DD-PBE0 on HSE06 geometries gives the Lu-Sc pair (Lu_Hf–Sc_Hf) in m-hafnia (charge -1, spin 1/2, about C1 symmetry, nucleus: Lu with 7 O at 2.14 to 2.33 Å, part of the defect, 2.24 Å from the atom with the most spin) (remark: this charge is never the stable one; the isotropic part lacks core polarization) a ¹⁷⁵Lu isotropic hyperfine coupling constant A_iso of -34.3 MHz and an anisotropic ¹⁷⁵Lu hyperfine constant b (A∥ = a + 2b) of 1.30 MHz.